harmonic transition-state theory on rev-vdW-DF2 gives the reaction CoCp2* → Co(Cp)* + (Cp)* on Co/Si-terminated CoSi(100) precovered with 10.2 H per nm² (surface cell area 1.56 nm²) (remark: this method missed its lab check on clean surfaces' barriers; includes a transfer of charge that depends on the cell, and is probably overstated; a lower path may have been missed; DFT didn't follow the whole path; may be too fast, as any rise to the separated fragments isn't counted) a log10 of the forward rate constant in s⁻¹ at 200 °C of -2.8, a log10 of the forward rate constant in s⁻¹ at 300 °C of -0.1 and a log10 of the forward rate constant in s⁻¹ at 400 °C of 1.8.